Calculated properties

We ran PBEsol ΔSCF on r2SCAN+rVV10 geometries on a surface Al atom (bonded to 5 O; 0.7 Å below the adsorbate-free surface's top heavy atom) beside reacted SiH2 (split into Si (on O) and 2 × H (on Al)) on clean α-Al₂O₃(0001) (adsorbed at an areal density of 0.73/nm²) (remark: its lab check passed, but had no case like this; other products may be lower) and found that its Al 2p3/2 binding energy shift relative to the substrate peak is 0.10 eV.
When an Al atom (in C2H6Al; bonded to 2 C, and to 2 O of the surface) of reacted AlHMe2 (split into C2H6Al (on O) and H (on Si)) on amorphous SiO2 with 4.1 OH per nm² (coverage 0.69 per nm²) is calculated with HSE06 ΔSCF on r2SCAN+rVV10 geometries (remark: not checked against measurements; one small patch, and a learned potential made the glass; the surface is metastable, as it has a lower form; other products may be lower), the core-level Al 2p3/2 binding-energy shift (relative to Al bonded to H and 2 C in gaseous AlHMe2) is -0.63 eV.
When an Al atom (in C2H6Al; bonded to 2 C, and to 4 W of the surface) of reacted AlMe2Cl (split into C2H6Al (on W) and Cl (on W)) on pristine W(110) (adsorbed at an areal density of 0.88/nm²) is calculated with PBEsol ΔSCF on r2SCAN+rVV10 geometries (remark: not checked against measurements; other products may be lower), the Al 2p3/2 binding energy shift relative to Al bonded to 2 C and Cl in gas-phase AlMe2Cl, with the work function of the adsorbate-free surface added is -3.14 eV.
When an Al atom (in C2H6Al; bonded to 2 C, and to 3 Rh of the surface) of reacted AlHMe2 (split into C2H6Al (on Rh) and H (on Rh)) on bare Rh(111) (coverage 1.01 per nm²) is calculated with RPBE ΔSCF on r2SCAN+rVV10 geometries (remark: not checked against measurements; other products may be lower), the core-level Al 2p3/2 binding-energy shift (relative to Al bonded to H and 2 C in gaseous AlHMe2, after adding the adsorbate-free surface's work function) is -2.33 eV.
We ran r2SCAN ΔSCF on r2SCAN+rVV10 geometries on an Al atom (in C2H6Al; bonded to 2 C, and to 2 O of the surface) of the adsorbed product of the step O-H* + AlMe3 → O-AlMe2* + CH4 on amorphous Ta2O5 with 4.7 OH per nm² (coverage 0.79 per nm²) (remark: not checked against measurements; one small patch, and a learned potential made the glass; the surface is metastable, as it has a lower form; the product may have lower forms) and found that its Al 2p3/2 BE shift from Al bound to 3 C in gas-phase TMA is -2.16 eV, its initial-state part of the Al 2p3/2 shift (relative to Al bonded to 3 C in gaseous AlMe3) is -0.90 eV and its final-state (screening) part of the Al 2p3/2 shift (relative to Al bonded to 3 C in gaseous AlMe3) is -1.26 eV.
We ran RPBE ΔSCF on r2SCAN+rVV10 geometries on a surface Al atom (bonded to 6 Ru and 3 Al, and to C and Ru of the adsorbate; level with the adsorbate-free surface's top heavy atom) beside intact adsorbed tricarbonyl(1,3-cyclohexadiene)ruthenium on bare RuAl(110) (coverage 1.00 per nm²) (remark: its lab check passed, but had no case like this) and found that its Al 2p3/2 binding energy shift relative to the substrate peak is 0.42 eV.
We ran PBEsol ΔSCF on r2SCAN+rVV10 geometries on an Al atom (bonded to 2 C and Cl, and to 3 Ru of the surface) of intact adsorbed AlMe2Cl on pristine Ru(0001) (adsorbed at an areal density of 0.99/nm²) (remark: not checked against measurements; at best metastable, as a reacted form is lower) and found that its Al 2p3/2 binding energy shift relative to Al bonded to 2 C and Cl in gas-phase AlMe2Cl, with the work function of the adsorbate-free surface added is -2.39 eV.
We ran PBEsol ΔSCF on r2SCAN+rVV10 geometries on a surface Al atom (bonded to 3 N, and to Cl of the adsorbate; level with the adsorbate-free surface's top heavy atom) beside reacted AlMe2Cl (split into CH3AlCl (on Al and N) and CH3 (on Al)) on clean AlN(101̄0) (adsorbed at an areal density of 1.08/nm²) (remark: its lab check passed, but had no case like this; other products may be lower) and found that its Al 2p3/2 binding energy shift relative to the substrate peak is 0.61 eV.
When an Al atom (bonded to 2 C and Cl, and to O of the surface) of intact adsorbed AlMe2Cl on bare MgO(100) (coverage 0.71 per nm²) is calculated with r2SCAN ΔSCF on r2SCAN+rVV10 geometries (remark: not checked against measurements), the Al 2p3/2 binding energy shift relative to Al bonded to 2 C and Cl in gas-phase AlMe2Cl is -2.84 eV, the initial-state part of the Al 2p3/2 shift (relative to Al bonded to 2 C and Cl in gaseous AlMe2Cl) is -1.67 eV and the final-state (screening) part of the Al 2p3/2 shift (relative to Al bonded to 2 C and Cl in gaseous AlMe2Cl) is -1.17 eV.
We ran RPBE ΔSCF on r2SCAN+rVV10 geometries on an Al atom (bonded to 3 N, and to Ni of the surface) of intact adsorbed Al(NMe2)3 on clean NiAl(110) (adsorbed at an areal density of 1.08/nm²) (remark: its lab check passed, but had no case like this) and found that its Al 2p3/2 binding energy shift relative to the substrate peak is 0.49 eV.
We ran HSE06 ΔSCF on r2SCAN+rVV10 geometries on an Al atom (bonded to 3 C, and to O of the surface) of intact adsorbed AlMe3 on Si(100)-(2×1) slab with one OH at the same end of every dimer in a row and one H at the opposite end (adsorbed at an areal density of 0.85/nm²) (remark: not checked against measurements; at best metastable, as a reacted form is lower) and found that its Al 2p3/2 BE shift from Al bound to 3 C in gas-phase TMA is -2.58 eV.
We ran PBEsol ΔSCF on r2SCAN+rVV10 geometries on an Al atom (bonded to C and 2 Cl) of gaseous dichloro(methyl)aluminium (AlMeCl2) (isolated gas-phase molecule) (remark: its lab check passed, but lacked some of these elements) and found that its ΔEB(Al 2p3/2) relative to Al bound to 3 Cl in AlCl₃(g) is -1.02 eV.